DFT results

Formula  Symmetry  Case  Theory  Remark  Bulk modulus [GPa]
NaCuSe  P63/mmc  -  PBEsol  -  43
Be2Cd3Se3Te2  R3m, #160  -  PET-OMat-S (machine-learned potential)  -  45
MgAl2Se2Te2  C2  -  PET-MAD-S 1.6 (machine-learned potential)  -  34
La4BiAs2Te  P2/m  -  HSE06  -  63
BaSr4Y4  I4/mmm  -  PBEsol  -  21
Na2LaInSe4  P2/m, #10  on the lattice of Na2LaBiSe4  PBEsol  -  31
Hf3Pt2CoAl3  P-62m  -  SevenNet-l3i5 (machine-learned potential)  -  151
CuAl3As2Te2  P-4m2, #115  -  r2SCAN  -  66
YIr2Zn3  P6/mmm, #191  -  PBEsol  -  152
InCdTiCl6  P312, #149  -  SevenNet-l3i5 (machine-learned potential)  -  17
La6O6SeS2  P-31m, #162  -  MACE-MPA-0 (machine-learned potential)  -  95
Rh2FeSe6  C2/m  -  PET-OMat-S (machine-learned potential)  -  95
AlInTe3  R3m  -  PET-OMat-S+D3(BJ) (machine-learned potential)  -  32
SrSnSb2O8  C2/m, #12  -  SevenNet-l3i5 (machine-learned potential)  -  36
Sr4CaO5  I4/m, #87  -  r2SCAN  -  97
La4PdAuSn8  Cm, #8  -  MACE-MPA-0 (machine-learned potential)  -  64
KB2AsO6  R-3  on the lattice of KB2SbO6  PBEsol  -  45
FeRu5Si4  P4/mmm  -  r2SCAN  not the ground state  268
B3Al5As3Sb5  R3m  -  PET-OMat-S (machine-learned potential)  -  63
FePd  Pm-3m  -  EAM (force field)  not the ground state  170
GaScN2  P-3m1, #164  -  r²SCAN+rVV10  -  181
Ru2SiGe  P2_1, #4  -  r2SCAN  -  202
RbRhSe2  R-3m, #166  -  r2SCAN  -  59
Sc2Co4SnGe  P4/nmm  -  PET-OMat-S (machine-learned potential)  -  141
BaVCoP2  I-4m2, #119  -  MACE-MPA-0 (machine-learned potential)  -  77
AuAg2Bi4  C2/m, #12  on the lattice of AuAg2Sn4  PBEsol  -  124
Pd4Ag2Au  Immm, #71  -  SevenNet-0 (machine-learned potential)  -  127
Cu4Sn  R-3m, #166  -  PET-OMat-S (machine-learned potential)  -  93
VCoGe  P4/nmm, #129  -  WC  -  166
ZrTiPt2Pd4  P4/mmm, #123  -  SevenNet-0 (machine-learned potential)  -  193
Ti2TaNbNi2Si10  I4/mmm, #139  -  SevenNet-l3i5 (machine-learned potential)  -  144
InCu2SnBi  C2/m, #12  -  PBEsol  -  69